r²SCAN gives an O atom (bonded to 1 In, 1 Ga and 1 Zn; 3.36 Å from the defect) at interstitial H (charge -1; as a hydroxyl; nearest metals Ga at 2.4 Å, In at 2.7 Å, Ga at 2.7 Å, In at 2.9 Å and Ga at 3.2 Å) in a-InGaZnO4 (cooling rate 3 K/ps) (remark: not checked against measurements; a learned potential made the glass; it may ionize in a larger cell; metals trap two of the electrons, and in HSE06 such forms are almost never as stable as charge +1; without the cell's charged background, about 0.2 eV higher per unit of positive charge; with the core hole its sign may differ) an initial-state O 1s binding-energy shift (relative to its element's mean in the defect-free film) of -0.10 eV and an initial-state O 1s binding-energy shift (relative to the same atom without the defect) of -0.23 eV.